DFT results

Task: estimate the HISS result for ordered In0.6Ga0.4P0.4Sb0.6 in C2 (+1.6% (010) biaxial strain).
Answer: computed minimum direct band gap 1.172 eV, strain energy per atom 4.273 meV per atom and avg. in-plane stress (+ = tension) 1.502 GPa